Relaxed structures from a DFT study of these cases:
- a 2-atom Mn cluster on bare ZrN(100)
- a single Mn adatom on bare ZrN(100)
- a 3-atom Mn cluster on bare ZrN(100)
- a 4-atom Mn cluster on bare ZrN(100)
- a 5-atom Mn cluster on bare ZrN(100)
- a 6-atom Mn cluster on bare ZrN(100)

They can include metastable forms and reference structures, such as a clean host or a free molecule. Learned potentials proposed many of the starting structures, and made any amorphous part.

A slab (Mn4N52Zr52), relaxed in r2SCAN+rVV10 with the first 52 atoms held:
108
Lattice="11.6696 0 0 0 11.6696 0 0 0 25.4" pbc="T T F"
N 0 0 2
Zr 2.244 0.449 2
N 4.488 0.898 2
Zr 6.732 1.346 2
N 8.977 1.795 2
Zr 11.221 2.244 2
N 1.795 2.693 2
Zr 4.04 3.142 2
N 6.284 3.591 2
Zr 8.528 4.04 2
N 10.772 4.488 2
Zr 1.346 4.937 2
N 3.591 5.386 2
Zr 5.835 5.835 2
N 8.079 6.284 2
Zr 10.323 6.732 2
N 0.898 7.181 2
Zr 3.142 7.63 2
N 5.386 8.079 2
Zr 7.63 8.528 2
N 9.874 8.977 2
Zr 0.449 9.425 2
N 2.693 9.874 2
Zr 4.937 10.323 2
N 7.181 10.772 2
Zr 9.425 11.221 2
Zr 0 0 4.289
N 2.244 0.449 4.289
Zr 4.488 0.898 4.289
N 6.732 1.346 4.289
Zr 8.977 1.795 4.289
N 11.221 2.244 4.289
Zr 1.795 2.693 4.289
N 4.04 3.142 4.289
Zr 6.284 3.591 4.289
N 8.528 4.04 4.289
Zr 10.772 4.488 4.289
N 1.346 4.937 4.289
Zr 3.591 5.386 4.289
N 5.835 5.835 4.289
Zr 8.079 6.284 4.289
N 10.323 6.732 4.289
Zr 0.898 7.181 4.289
N 3.142 7.63 4.289
Zr 5.386 8.079 4.289
N 7.63 8.528 4.289
Zr 9.874 8.977 4.289
N 0.449 9.425 4.289
Zr 2.693 9.874 4.289
N 4.937 10.323 4.289
Zr 7.181 10.772 4.289
N 9.425 11.221 4.289
N 0 0 6.547
Zr 2.245 0.448 6.614
N 4.489 0.897 6.649
Zr 6.736 1.344 6.574
N 8.974 1.795 6.641
Zr 11.221 2.245 6.615
N 1.795 2.695 6.641
Zr 4.029 3.137 6.572
N 6.28 3.587 6.612
Zr 8.532 4.029 6.572
N 10.773 4.489 6.649
Zr 1.344 4.934 6.574
N 3.587 5.39 6.612
Zr 5.835 5.835 6.576
N 8.083 6.28 6.612
Zr 10.325 6.736 6.574
N 0.897 7.18 6.649
Zr 3.137 7.64 6.572
N 5.39 8.083 6.612
Zr 7.64 8.532 6.572
N 9.875 8.974 6.641
Zr 0.448 9.424 6.615
N 2.695 9.875 6.641
Zr 4.934 10.325 6.574
N 7.18 10.773 6.649
Zr 9.424 11.221 6.614
Zr 0 0 8.775
N 2.256 0.453 8.825
Zr 4.506 0.908 8.849
N 11.216 2.256 8.826
Zr 6.269 3.606 8.78
Zr 10.762 4.506 8.849
Zr 3.606 5.4 8.78
Zr 8.064 6.269 8.78
Zr 0.908 7.163 8.849
Zr 5.4 8.064 8.78
N 0.453 9.414 8.826
Zr 7.163 10.762 8.849
N 9.414 11.216 8.825
N 6.714 1.359 8.897
Zr 8.927 1.825 8.894
Zr 1.826 2.742 8.894
N 4.046 3.162 8.89
N 8.508 4.046 8.89
N 1.359 4.955 8.897
N 5.835 5.835 8.928
N 10.31 6.714 8.897
N 3.162 7.623 8.89
N 7.624 8.508 8.89
Zr 9.844 8.927 8.894
Zr 2.743 9.844 8.894
N 4.955 10.311 8.897
Mn 1.958 0.396 10.908
Mn 11.275 1.957 10.907
Mn 0.395 9.714 10.905
Mn 9.712 11.275 10.907

A slab (Mn4N52Zr52, net moment 17.4 μB), relaxed in r2SCAN+rVV10 with the first 52 atoms held:
108
Lattice="11.6696 0 0 0 11.6696 0 0 0 25.4" pbc="T T F"
N 0 0 2
Zr 2.244 0.449 2
N 4.488 0.898 2
Zr 6.732 1.346 2
N 8.977 1.795 2
Zr 11.221 2.244 2
N 1.795 2.693 2
Zr 4.04 3.142 2
N 6.284 3.591 2
Zr 8.528 4.04 2
N 10.772 4.488 2
Zr 1.346 4.937 2
N 3.591 5.386 2
Zr 5.835 5.835 2
N 8.079 6.284 2
Zr 10.323 6.732 2
N 0.898 7.181 2
Zr 3.142 7.63 2
N 5.386 8.079 2
Zr 7.63 8.528 2
N 9.874 8.977 2
Zr 0.449 9.425 2
N 2.693 9.874 2
Zr 4.937 10.323 2
N 7.181 10.772 2
Zr 9.425 11.221 2
Zr 0 0 4.289
N 2.244 0.449 4.289
Zr 4.488 0.898 4.289
N 6.732 1.346 4.289
Zr 8.977 1.795 4.289
N 11.221 2.244 4.289
Zr 1.795 2.693 4.289
N 4.04 3.142 4.289
Zr 6.284 3.591 4.289
N 8.528 4.04 4.289
Zr 10.772 4.488 4.289
N 1.346 4.937 4.289
Zr 3.591 5.386 4.289
N 5.835 5.835 4.289
Zr 8.079 6.284 4.289
N 10.323 6.732 4.289
Zr 0.898 7.181 4.289
N 3.142 7.63 4.289
Zr 5.386 8.079 4.289
N 7.63 8.528 4.289
Zr 9.874 8.977 4.289
N 0.449 9.425 4.289
Zr 2.693 9.874 4.289
N 4.937 10.323 4.289
Zr 7.181 10.772 4.289
N 9.425 11.221 4.289
N 0.004 0.004 6.608
Zr 2.256 0.454 6.572
N 4.49 0.897 6.64
Zr 6.732 1.346 6.612
N 8.977 1.797 6.64
Zr 11.213 2.245 6.573
N 1.794 2.693 6.648
Zr 4.039 3.142 6.612
N 6.284 3.591 6.551
Zr 8.528 4.039 6.612
N 10.774 4.488 6.648
Zr 1.354 4.936 6.573
N 3.59 5.384 6.64
Zr 5.835 5.835 6.612
N 8.077 6.284 6.64
Zr 10.311 6.727 6.572
N 0.894 7.177 6.608
Zr 3.147 7.618 6.572
N 5.386 8.081 6.648
Zr 7.629 8.52 6.573
N 9.87 8.98 6.608
Zr 0.449 9.425 6.574
N 2.697 9.87 6.608
Zr 4.938 10.331 6.573
N 7.181 10.77 6.648
Zr 9.42 11.233 6.572
N 6.737 1.325 8.822
Zr 1.771 2.677 8.843
N 4.018 3.137 8.822
Zr 6.284 3.591 8.792
N 8.549 4.044 8.822
Zr 10.796 4.504 8.843
N 5.83 5.856 8.822
Zr 0.884 7.201 8.776
Zr 5.37 8.103 8.843
Zr 9.894 8.991 8.776
Zr 2.673 9.86 8.776
Zr 7.197 10.748 8.842
Zr 0.014 11.65 8.776
N 2.233 0.429 8.892
Zr 4.457 0.849 8.902
Zr 9.025 1.764 8.902
N 11.241 2.232 8.897
N 1.326 4.949 8.897
Zr 3.542 5.417 8.902
Zr 8.11 6.332 8.902
N 10.334 6.752 8.891
N 3.122 7.641 8.891
N 7.642 8.548 8.897
N 0.449 9.425 8.928
N 4.925 10.303 8.897
N 9.445 11.21 8.891
Mn 6.682 1.617 10.854
Mn 4.309 3.192 10.854
Mn 8.258 3.989 10.854
Mn 5.886 5.564 10.854

A slab (Mn4N52Zr52, net moment 7.9 μB), relaxed in r2SCAN+rVV10 with the first 52 atoms held:
108
Lattice="11.6696 0 0 0 11.6696 0 0 0 25.4" pbc="T T F"
N 0 0 2
Zr 2.244 0.449 2
N 4.488 0.898 2
Zr 6.732 1.346 2
N 8.977 1.795 2
Zr 11.221 2.244 2
N 1.795 2.693 2
Zr 4.04 3.142 2
N 6.284 3.591 2
Zr 8.528 4.04 2
N 10.772 4.488 2
Zr 1.346 4.937 2
N 3.591 5.386 2
Zr 5.835 5.835 2
N 8.079 6.284 2
Zr 10.323 6.732 2
N 0.898 7.181 2
Zr 3.142 7.63 2
N 5.386 8.079 2
Zr 7.63 8.528 2
N 9.874 8.977 2
Zr 0.449 9.425 2
N 2.693 9.874 2
Zr 4.937 10.323 2
N 7.181 10.772 2
Zr 9.425 11.221 2
Zr 0 0 4.289
N 2.244 0.449 4.289
Zr 4.488 0.898 4.289
N 6.732 1.346 4.289
Zr 8.977 1.795 4.289
N 11.221 2.244 4.289
Zr 1.795 2.693 4.289
N 4.04 3.142 4.289
Zr 6.284 3.591 4.289
N 8.528 4.04 4.289
Zr 10.772 4.488 4.289
N 1.346 4.937 4.289
Zr 3.591 5.386 4.289
N 5.835 5.835 4.289
Zr 8.079 6.284 4.289
N 10.323 6.732 4.289
Zr 0.898 7.181 4.289
N 3.142 7.63 4.289
Zr 5.386 8.079 4.289
N 7.63 8.528 4.289
Zr 9.874 8.977 4.289
N 0.449 9.425 4.289
Zr 2.693 9.874 4.289
N 4.937 10.323 4.289
Zr 7.181 10.772 4.289
N 9.425 11.221 4.289
Zr 2.237 0.454 6.567
N 4.488 0.898 6.609
Zr 6.74 1.356 6.574
N 8.977 1.796 6.631
Zr 11.216 2.249 6.628
N 1.797 2.691 6.647
Zr 4.042 3.139 6.575
N 6.289 3.593 6.65
Zr 8.533 4.04 6.62
N 10.774 4.488 6.594
Zr 1.344 4.934 6.558
N 3.594 5.386 6.614
Zr 5.849 5.831 6.57
N 8.082 6.283 6.632
Zr 10.323 6.726 6.628
N 0.894 7.183 6.647
Zr 3.134 7.633 6.574
N 5.386 8.075 6.604
Zr 7.634 8.516 6.569
Zr 0.443 9.423 6.567
N 2.684 9.88 6.611
Zr 4.933 10.323 6.574
N 7.183 10.768 6.611
Zr 9.428 11.227 6.57
N 11.667 0.003 6.653
N 9.873 8.974 6.651
Zr 4.494 0.883 8.778
N 11.223 2.229 8.819
Zr 6.245 3.58 8.848
N 8.523 4.038 8.814
N 1.411 4.953 8.819
Zr 3.595 5.396 8.78
N 10.319 6.745 8.82
Zr 5.365 8.092 8.772
Zr 2.705 9.878 8.777
Zr 7.155 10.756 8.774
N 2.258 0.433 8.87
N 6.718 1.33 8.894
Zr 8.931 1.744 8.89
Zr 1.845 2.695 8.872
N 4.046 3.142 8.938
Zr 10.882 4.51 8.861
N 5.824 5.847 8.888
Zr 8.02 6.313 8.891
Zr 0.938 7.198 8.871
N 3.144 7.633 8.93
N 7.597 8.54 8.873
Zr 9.859 9.004 8.854
N 0.459 9.446 8.876
N 4.928 10.324 8.927
N 9.405 11.194 8.881
Zr 0.016 11.646 8.855
Mn 11.096 2.357 10.815
Mn 8.832 4.098 10.819
Mn 10.246 6.579 10.816
Mn 11.035 4.541 12.2

A slab (Mn4N52Zr52, net moment 7.9 μB), relaxed in r2SCAN+rVV10 with the first 52 atoms held:
108
Lattice="11.6696 0 0 0 11.6696 0 0 0 25.4" pbc="T T F"
N 0 0 2
Zr 2.244 0.449 2
N 4.488 0.898 2
Zr 6.732 1.346 2
N 8.977 1.795 2
Zr 11.221 2.244 2
N 1.795 2.693 2
Zr 4.04 3.142 2
N 6.284 3.591 2
Zr 8.528 4.04 2
N 10.772 4.488 2
Zr 1.346 4.937 2
N 3.591 5.386 2
Zr 5.835 5.835 2
N 8.079 6.284 2
Zr 10.323 6.732 2
N 0.898 7.181 2
Zr 3.142 7.63 2
N 5.386 8.079 2
Zr 7.63 8.528 2
N 9.874 8.977 2
Zr 0.449 9.425 2
N 2.693 9.874 2
Zr 4.937 10.323 2
N 7.181 10.772 2
Zr 9.425 11.221 2
Zr 0 0 4.289
N 2.244 0.449 4.289
Zr 4.488 0.898 4.289
N 6.732 1.346 4.289
Zr 8.977 1.795 4.289
N 11.221 2.244 4.289
Zr 1.795 2.693 4.289
N 4.04 3.142 4.289
Zr 6.284 3.591 4.289
N 8.528 4.04 4.289
Zr 10.772 4.488 4.289
N 1.346 4.937 4.289
Zr 3.591 5.386 4.289
N 5.835 5.835 4.289
Zr 8.079 6.284 4.289
N 10.323 6.732 4.289
Zr 0.898 7.181 4.289
N 3.142 7.63 4.289
Zr 5.386 8.079 4.289
N 7.63 8.528 4.289
Zr 9.874 8.977 4.289
N 0.449 9.425 4.289
Zr 2.693 9.874 4.289
N 4.937 10.323 4.289
Zr 7.181 10.772 4.289
N 9.425 11.221 4.289
Zr 2.237 0.454 6.567
N 4.487 0.898 6.608
Zr 6.74 1.356 6.573
N 8.977 1.796 6.631
Zr 11.215 2.25 6.629
N 1.797 2.691 6.646
Zr 4.043 3.139 6.576
N 6.29 3.593 6.649
Zr 8.534 4.04 6.622
N 10.774 4.487 6.594
Zr 1.344 4.934 6.558
N 3.594 5.386 6.613
Zr 5.85 5.831 6.57
N 8.082 6.283 6.631
Zr 10.322 6.725 6.629
N 0.894 7.183 6.646
Zr 3.134 7.633 6.574
N 5.386 8.075 6.604
Zr 7.634 8.516 6.569
Zr 0.442 9.424 6.566
N 2.683 9.88 6.61
Zr 4.933 10.323 6.574
N 7.184 10.768 6.611
Zr 9.428 11.227 6.57
N 11.667 0.003 6.653
N 9.873 8.974 6.651
Zr 4.494 0.883 8.778
N 11.224 2.23 8.821
Zr 6.243 3.58 8.849
N 8.521 4.038 8.813
N 1.41 4.953 8.823
Zr 3.595 5.396 8.78
N 10.321 6.745 8.822
Zr 5.364 8.092 8.772
Zr 2.705 9.879 8.777
Zr 7.155 10.755 8.774
N 2.258 0.433 8.87
N 6.718 1.33 8.894
Zr 8.93 1.742 8.89
Zr 1.847 2.693 8.868
N 4.046 3.141 8.939
Zr 10.885 4.51 8.861
N 5.823 5.847 8.888
Zr 8.019 6.314 8.891
Zr 0.939 7.199 8.866
N 3.144 7.634 8.93
N 7.597 8.54 8.873
Zr 9.859 9.004 8.855
N 0.459 9.446 8.878
N 4.928 10.324 8.927
N 9.404 11.193 8.883
Zr 0.016 11.646 8.856
Mn 11.089 2.362 10.816
Mn 8.827 4.097 10.802
Mn 10.241 6.57 10.818
Mn 10.949 4.523 12.246

A slab (Mn4N52Zr52), relaxed in RPBE with the first 52 atoms held:
108
Lattice="11.6696 0 0 0 11.6696 0 0 0 25.4" pbc="T T F"
N 0 0 2
Zr 2.244 0.449 2
N 4.488 0.898 2
Zr 6.732 1.346 2
N 8.977 1.795 2
Zr 11.221 2.244 2
N 1.795 2.693 2
Zr 4.04 3.142 2
N 6.284 3.591 2
Zr 8.528 4.04 2
N 10.772 4.488 2
Zr 1.346 4.937 2
N 3.591 5.386 2
Zr 5.835 5.835 2
N 8.079 6.284 2
Zr 10.323 6.732 2
N 0.898 7.181 2
Zr 3.142 7.63 2
N 5.386 8.079 2
Zr 7.63 8.528 2
N 9.874 8.977 2
Zr 0.449 9.425 2
N 2.693 9.874 2
Zr 4.937 10.323 2
N 7.181 10.772 2
Zr 9.425 11.221 2
Zr 0 0 4.289
N 2.244 0.449 4.289
Zr 4.488 0.898 4.289
N 6.732 1.346 4.289
Zr 8.977 1.795 4.289
N 11.221 2.244 4.289
Zr 1.795 2.693 4.289
N 4.04 3.142 4.289
Zr 6.284 3.591 4.289
N 8.528 4.04 4.289
Zr 10.772 4.488 4.289
N 1.346 4.937 4.289
Zr 3.591 5.386 4.289
N 5.835 5.835 4.289
Zr 8.079 6.284 4.289
N 10.323 6.732 4.289
Zr 0.898 7.181 4.289
N 3.142 7.63 4.289
Zr 5.386 8.079 4.289
N 7.63 8.528 4.289
Zr 9.874 8.977 4.289
N 0.449 9.425 4.289
Zr 2.693 9.874 4.289
N 4.937 10.323 4.289
Zr 7.181 10.772 4.289
N 9.425 11.221 4.289
N 0 0 6.569
Zr 6.738 1.347 6.615
Zr 4.031 3.139 6.613
N 6.281 3.588 6.634
Zr 8.531 4.03 6.613
Zr 1.346 4.932 6.614
N 3.588 5.389 6.637
Zr 5.835 5.835 6.613
N 8.082 6.28 6.637
Zr 10.324 6.737 6.614
Zr 3.139 7.64 6.614
N 5.389 8.082 6.634
Zr 7.638 8.531 6.613
Zr 4.931 10.323 6.615
Zr 2.243 0.45 6.655
N 4.489 0.897 6.677
N 8.977 1.794 6.665
Zr 11.224 2.244 6.655
N 1.796 2.695 6.664
N 10.772 4.488 6.677
N 0.897 7.182 6.677
N 9.873 8.974 6.664
Zr 0.446 9.426 6.654
N 2.693 9.876 6.665
N 7.181 10.773 6.677
Zr 9.427 11.22 6.655
Zr 0 0 8.826
Zr 6.271 3.607 8.831
Zr 3.609 5.402 8.832
Zr 8.06 6.268 8.832
Zr 5.399 8.063 8.831
N 2.268 0.449 8.909
Zr 4.514 0.911 8.893
Zr 8.929 1.825 8.949
N 11.209 2.265 8.91
Zr 1.833 2.752 8.949
Zr 10.76 4.513 8.893
Zr 0.91 7.157 8.893
Zr 9.836 8.918 8.949
N 0.461 9.404 8.91
Zr 2.741 9.845 8.949
Zr 7.156 10.759 8.893
N 9.401 11.22 8.909
N 6.716 1.356 8.988
N 4.051 3.161 8.977
N 8.511 4.048 8.981
N 1.358 4.956 8.983
N 5.835 5.835 9.004
N 10.311 6.713 8.983
N 3.158 7.622 8.981
N 7.619 8.508 8.977
N 4.954 10.313 8.988
Mn 1.88 0.41 10.926
Mn 11.324 1.888 10.929
Mn 0.346 9.781 10.929
Mn 9.79 11.259 10.927

A slab (Mn4N52Zr52), relaxed in PBEsol with the first 52 atoms held:
108
Lattice="11.6696 0 0 0 11.6696 0 0 0 25.4" pbc="T T F"
N 0 0 2
Zr 2.244 0.449 2
N 4.488 0.898 2
Zr 6.732 1.346 2
N 8.977 1.795 2
Zr 11.221 2.244 2
N 1.795 2.693 2
Zr 4.04 3.142 2
N 6.284 3.591 2
Zr 8.528 4.04 2
N 10.772 4.488 2
Zr 1.346 4.937 2
N 3.591 5.386 2
Zr 5.835 5.835 2
N 8.079 6.284 2
Zr 10.323 6.732 2
N 0.898 7.181 2
Zr 3.142 7.63 2
N 5.386 8.079 2
Zr 7.63 8.528 2
N 9.874 8.977 2
Zr 0.449 9.425 2
N 2.693 9.874 2
Zr 4.937 10.323 2
N 7.181 10.772 2
Zr 9.425 11.221 2
Zr 0 0 4.289
N 2.244 0.449 4.289
Zr 4.488 0.898 4.289
N 6.732 1.346 4.289
Zr 8.977 1.795 4.289
N 11.221 2.244 4.289
Zr 1.795 2.693 4.289
N 4.04 3.142 4.289
Zr 6.284 3.591 4.289
N 8.528 4.04 4.289
Zr 10.772 4.488 4.289
N 1.346 4.937 4.289
Zr 3.591 5.386 4.289
N 5.835 5.835 4.289
Zr 8.079 6.284 4.289
N 10.323 6.732 4.289
Zr 0.898 7.181 4.289
N 3.142 7.63 4.289
Zr 5.386 8.079 4.289
N 7.63 8.528 4.289
Zr 9.874 8.977 4.289
N 0.449 9.425 4.289
Zr 2.693 9.874 4.289
N 4.937 10.323 4.289
Zr 7.181 10.772 4.289
N 9.425 11.221 4.289
N 0 0 6.455
Zr 5.835 5.835 6.546
Zr 2.253 0.45 6.582
N 4.492 0.897 6.606
Zr 6.733 1.346 6.555
N 8.968 1.8 6.602
Zr 11.219 2.252 6.582
N 1.798 2.698 6.593
Zr 4.032 3.137 6.554
N 6.282 3.591 6.581
Zr 8.531 4.035 6.55
N 10.77 4.493 6.607
Zr 1.345 4.932 6.556
N 3.59 5.387 6.581
N 8.08 6.283 6.581
Zr 10.325 6.738 6.556
N 0.899 7.176 6.607
Zr 3.139 7.634 6.55
N 5.388 8.079 6.581
Zr 7.637 8.533 6.554
N 9.872 8.972 6.593
Zr 0.451 9.417 6.582
N 2.701 9.87 6.602
Zr 4.936 10.324 6.555
N 7.177 10.773 6.607
Zr 9.417 11.219 6.582
Zr 0 0 8.618
Zr 6.264 3.607 8.732
Zr 3.605 5.399 8.732
Zr 8.065 6.27 8.732
Zr 5.406 8.062 8.732
N 2.265 0.451 8.832
Zr 4.519 0.913 8.772
Zr 8.91 1.838 8.818
N 11.213 2.265 8.828
Zr 1.835 2.755 8.812
Zr 10.761 4.522 8.773
Zr 0.909 7.147 8.773
Zr 9.835 8.915 8.812
N 0.457 9.405 8.828
Zr 2.76 9.832 8.818
Zr 7.15 10.756 8.772
N 9.405 11.219 8.831
N 6.72 1.36 8.876
N 4.048 3.16 8.874
N 8.511 4.047 8.867
N 1.357 4.952 8.879
N 5.835 5.835 8.876
N 10.312 6.717 8.879
N 3.159 7.623 8.867
N 7.621 8.51 8.874
N 4.949 10.309 8.876
Mn 1.66 0.316 10.625
Mn 11.317 1.661 10.622
Mn 0.353 10.007 10.622
Mn 10.008 11.355 10.624

A slab (Mn4N52Zr52, net moment 7.1 μB), relaxed in RPBE with the first 52 atoms held:
108
Lattice="11.6696 0 0 0 11.6696 0 0 0 25.4" pbc="T T F"
N 0 0 2
Zr 2.244 0.449 2
N 4.488 0.898 2
Zr 6.732 1.346 2
N 8.977 1.795 2
Zr 11.221 2.244 2
N 1.795 2.693 2
Zr 4.04 3.142 2
N 6.284 3.591 2
Zr 8.528 4.04 2
N 10.772 4.488 2
Zr 1.346 4.937 2
N 3.591 5.386 2
Zr 5.835 5.835 2
N 8.079 6.284 2
Zr 10.323 6.732 2
N 0.898 7.181 2
Zr 3.142 7.63 2
N 5.386 8.079 2
Zr 7.63 8.528 2
N 9.874 8.977 2
Zr 0.449 9.425 2
N 2.693 9.874 2
Zr 4.937 10.323 2
N 7.181 10.772 2
Zr 9.425 11.221 2
Zr 0 0 4.289
N 2.244 0.449 4.289
Zr 4.488 0.898 4.289
N 6.732 1.346 4.289
Zr 8.977 1.795 4.289
N 11.221 2.244 4.289
Zr 1.795 2.693 4.289
N 4.04 3.142 4.289
Zr 6.284 3.591 4.289
N 8.528 4.04 4.289
Zr 10.772 4.488 4.289
N 1.346 4.937 4.289
Zr 3.591 5.386 4.289
N 5.835 5.835 4.289
Zr 8.079 6.284 4.289
N 10.323 6.732 4.289
Zr 0.898 7.181 4.289
N 3.142 7.63 4.289
Zr 5.386 8.079 4.289
N 7.63 8.528 4.289
Zr 9.874 8.977 4.289
N 0.449 9.425 4.289
Zr 2.693 9.874 4.289
N 4.937 10.323 4.289
Zr 7.181 10.772 4.289
N 9.425 11.221 4.289
Zr 2.238 0.451 6.61
N 4.488 0.897 6.635
Zr 6.739 1.353 6.612
Zr 4.043 3.139 6.614
N 10.777 4.488 6.623
Zr 1.348 4.936 6.595
N 3.595 5.387 6.638
Zr 5.847 5.832 6.609
Zr 3.136 7.634 6.613
N 5.385 8.076 6.63
Zr 7.632 8.518 6.611
Zr 0.444 9.425 6.611
N 2.686 9.878 6.635
Zr 4.932 10.323 6.612
N 7.181 10.768 6.635
Zr 9.425 11.226 6.612
N 11.666 0.003 6.679
N 8.975 1.795 6.66
Zr 11.214 2.248 6.67
N 1.797 2.692 6.671
N 6.288 3.592 6.676
Zr 8.533 4.04 6.667
N 8.08 6.282 6.66
Zr 10.32 6.726 6.669
N 0.894 7.184 6.67
N 9.872 8.974 6.678
Zr 4.491 0.881 8.832
Zr 3.595 5.397 8.83
Zr 5.364 8.093 8.826
Zr 2.705 9.88 8.831
Zr 7.154 10.755 8.827
Zr 8.928 1.741 8.944
N 11.229 2.226 8.909
Zr 1.849 2.689 8.911
Zr 6.238 3.579 8.901
N 8.509 4.035 8.879
Zr 10.886 4.51 8.908
N 1.41 4.952 8.902
Zr 8.018 6.314 8.945
N 10.325 6.75 8.91
Zr 0.941 7.205 8.91
Zr 9.857 9.006 8.899
Zr 0.017 11.642 8.9
N 2.254 0.434 8.966
N 6.714 1.33 8.973
N 4.044 3.141 9.019
N 5.821 5.846 8.969
N 3.145 7.633 9.01
N 7.601 8.54 8.963
N 0.455 9.442 8.974
N 4.929 10.324 9.005
N 9.406 11.197 8.973
Mn 8.842 4.1 10.816
Mn 11.041 2.459 10.878
Mn 10.24 6.465 10.88
Mn 10.703 4.471 12.425

A slab (Mn4N52Zr52, net moment 4.9 μB), relaxed in PBEsol with the first 52 atoms held:
108
Lattice="11.6696 0 0 0 11.6696 0 0 0 25.4" pbc="T T F"
N 0 0 2
Zr 2.244 0.449 2
N 4.488 0.898 2
Zr 6.732 1.346 2
N 8.977 1.795 2
Zr 11.221 2.244 2
N 1.795 2.693 2
Zr 4.04 3.142 2
N 6.284 3.591 2
Zr 8.528 4.04 2
N 10.772 4.488 2
Zr 1.346 4.937 2
N 3.591 5.386 2
Zr 5.835 5.835 2
N 8.079 6.284 2
Zr 10.323 6.732 2
N 0.898 7.181 2
Zr 3.142 7.63 2
N 5.386 8.079 2
Zr 7.63 8.528 2
N 9.874 8.977 2
Zr 0.449 9.425 2
N 2.693 9.874 2
Zr 4.937 10.323 2
N 7.181 10.772 2
Zr 9.425 11.221 2
Zr 0 0 4.289
N 2.244 0.449 4.289
Zr 4.488 0.898 4.289
N 6.732 1.346 4.289
Zr 8.977 1.795 4.289
N 11.221 2.244 4.289
Zr 1.795 2.693 4.289
N 4.04 3.142 4.289
Zr 6.284 3.591 4.289
N 8.528 4.04 4.289
Zr 10.772 4.488 4.289
N 1.346 4.937 4.289
Zr 3.591 5.386 4.289
N 5.835 5.835 4.289
Zr 8.079 6.284 4.289
N 10.323 6.732 4.289
Zr 0.898 7.181 4.289
N 3.142 7.63 4.289
Zr 5.386 8.079 4.289
N 7.63 8.528 4.289
Zr 9.874 8.977 4.289
N 0.449 9.425 4.289
Zr 2.693 9.874 4.289
N 4.937 10.323 4.289
Zr 7.181 10.772 4.289
N 9.425 11.221 4.289
Zr 2.236 0.45 6.549
Zr 6.741 1.355 6.549
Zr 4.043 3.138 6.55
N 10.784 4.489 6.543
Zr 1.353 4.938 6.526
Zr 5.852 5.834 6.547
Zr 3.137 7.635 6.548
Zr 7.636 8.516 6.55
Zr 4.931 10.325 6.547
N 11.665 -0.001 6.612
N 4.488 0.897 6.579
N 8.973 1.793 6.593
Zr 11.211 2.244 6.6
N 1.799 2.692 6.613
N 6.287 3.592 6.61
Zr 8.536 4.041 6.605
N 3.599 5.388 6.581
N 8.079 6.283 6.592
Zr 10.315 6.726 6.598
N 0.897 7.184 6.612
N 5.386 8.079 6.577
N 9.871 8.978 6.611
Zr 0.444 9.424 6.553
N 2.688 9.877 6.578
N 7.179 10.768 6.582
Zr 9.425 11.229 6.553
Zr 4.49 0.881 8.729
Zr 3.601 5.398 8.726
Zr 5.362 8.094 8.726
Zr 2.7 9.882 8.729
Zr 7.153 10.752 8.726
Zr 8.915 1.738 8.829
N 11.242 2.221 8.803
Zr 1.852 2.693 8.799
Zr 6.236 3.579 8.779
N 8.492 4.032 8.797
Zr 10.904 4.513 8.77
N 1.426 4.955 8.771
Zr 8.005 6.312 8.828
N 10.337 6.759 8.804
Zr 0.947 7.202 8.798
N 7.596 8.543 8.845
Zr 9.856 9.008 8.785
Zr 0.013 11.637 8.787
N 2.251 0.438 8.859
N 6.707 1.329 8.863
N 4.04 3.14 8.889
N 5.818 5.846 8.861
N 3.144 7.633 8.884
N 0.452 9.437 8.866
N 4.927 10.323 8.88
N 9.399 11.192 8.854
Mn 10.926 2.507 10.62
Mn 8.946 4.121 10.61
Mn 10.152 6.373 10.622
Mn 11.078 4.545 11.751
